3C-carborundum, W dopant on a Si site (WSi), neutral, 2 unpaired electrons, 1e20 defects/cm³; PBEsol (partly with r²SCAN force constants) + T-matrix and Boltzmann transport (remark: the same calculation in r2SCAN missed its lab check; leaves out scattering by the defect's spin or reorientation; from a small supercell, whose images affect the defect strongly; the force constants are rough; sensitive to a small gap between the defect's levels); κ_L at 200 K: 194 W/(m K); κ_L at 400 K: 137 W/(m K); κ_L at 600 K: 104 W/(m K)